Calculated properties

## KCaZnBr5 (No. 15)
r²SCAN+rVV10 results
DOS effective mass md* of the conduction band: 0.41 m_0
effective density of states in the conduction band at 300 K: 6.6e+18 cm^-3
energy difference between the first and second conduction bands: 0.72 eV
mh: 2.6 m_0
density-of-states mass md* for holes: 2.5 m_0
effective density of states for holes at T = 300 K: 1e+20 cm^-3

## Cs2CoPt2Se4 (No. 69)
r²SCAN+rVV10 results
DOS effective mass md* of the conduction band: 4.2 m_0
effective density of states in the conduction band at 300 K: 2.1e+20 cm^-3
energy distance to the next-lowest conduction band with the same spin orientation: 0.16 eV
mh: 12 m_0
density-of-states mass md* for holes: 9.8 m_0
effective density of states for holes at T = 300 K: 7.7e+20 cm^-3

## Na2LiTaS4 (P-42m)
r²SCAN+rVV10 results
DOS effective mass md* of the conduction band: 2.2 m_0
effective density of states in the conduction band at 300 K: 8.3e+19 cm^-3
energy difference between the first and second conduction bands: 0.01 eV
mh: 3.9 m_0
density-of-states mass md* for holes: 5.5 m_0
effective density of states for holes at T = 300 K: 3.2e+20 cm^-3

## CdZnGeSe4 (I-4)
r²SCAN+rVV10 results
DOS effective mass md* of the conduction band: 0.16 m_0
effective density of states in the conduction band at 300 K: 1.6e+18 cm^-3
energy difference between the first and second conduction bands: 1.29 eV
mh: 0.68 m_0
density-of-states mass md* for holes: 2.4 m_0
effective density of states for holes at T = 300 K: 9.1e+19 cm^-3

## SrSi(AsO4)2 (C2/m)
r2SCAN results
DOS effective mass md* of the conduction band: 0.48 m_0
effective density of states in the conduction band at 300 K: 8.3e+18 cm^-3
energy difference between the first and second conduction bands: 1.59 eV
mh: 2.1 m_0
density-of-states mass md* for holes: 4.5 m_0
effective density of states for holes at T = 300 K: 2.4e+20 cm^-3

## (H3O)I·2H2O (No. 9)
r²SCAN+rVV10 results
DOS effective mass md* of the conduction band: 0.35 m_0
effective density of states in the conduction band at 300 K: 5.2e+18 cm^-3
energy difference between the first and second conduction bands: 1.07 eV
mh: 1.7 m_0
density-of-states mass md* for holes: 10 m_0
effective density of states for holes at T = 300 K: 8e+20 cm^-3

## SrCaNi(PO4)2 (No. 2)
r²SCAN+U results
DOS effective mass md* of the conduction band: 19 m_0
effective density of states in the conduction band at 300 K: 2e+21 cm^-3
energy distance to the next-lowest conduction band with the same spin orientation: 0.11 eV
mh: 12 m_0
density-of-states mass md* for holes: 9.6 m_0
effective density of states for holes at T = 300 K: 7.5e+20 cm^-3

## K2Ce2NpS6 (No. 12)
r²SCAN+rVV10 results
DOS effective mass md* of the conduction band: 16 m_0
effective density of states in the conduction band at 300 K: 1.5e+21 cm^-3
energy distance to the next-lowest conduction band with the same spin orientation: 0.00 eV
energy of the opposite-spin conduction band minimum above the CBM: 0.70 eV
mh: 27 m_0
density-of-states mass md* for holes: 10 m_0

## TlBa2PuF8 (No. 119)
r2SCAN results
DOS effective mass md* of the conduction band: 21 m_0
effective density of states in the conduction band at 300 K: 2.5e+21 cm^-3
energy distance to the next-lowest conduction band with the same spin orientation: 0.37 eV
energy of the opposite-spin conduction band minimum above the CBM: 0.02 eV
density-of-states mass md* for holes: 22 m_0
effective density of states for holes at T = 300 K: 2.6e+21 cm^-3

## RbTl2TmI6 (No. 146)
r²SCAN+rVV10 results
DOS effective mass md* of the conduction band: 5.3 m_0
effective density of states in the conduction band at 300 K: 3e+20 cm^-3
energy difference between the first and second conduction bands: 0.00 eV
mh: 1.4 m_0
density-of-states mass md* for holes: 1.4 m_0
effective density of states for holes at T = 300 K: 4.2e+19 cm^-3

## CuIn2Se3I (No. 8)
r²SCAN+rVV10 results
DOS effective mass md* of the conduction band: 0.14 m_0
effective density of states in the conduction band at 300 K: 1.3e+18 cm^-3
energy difference between the first and second conduction bands: 0.70 eV
mh: 0.83 m_0
density-of-states mass md* for holes: 2.1 m_0
effective density of states for holes at T = 300 K: 7.5e+19 cm^-3

## RbPbMnCl5 (No. 15)
r²SCAN+U+rVV10 results
DOS effective mass md* of the conduction band: 2.1 m_0
effective density of states in the conduction band at 300 K: 7.8e+19 cm^-3
energy distance to the next-lowest conduction band with the same spin orientation: 0.18 eV
mh: 2.1 m_0
density-of-states mass md* for holes: 2.9 m_0
effective density of states for holes at T = 300 K: 1.2e+20 cm^-3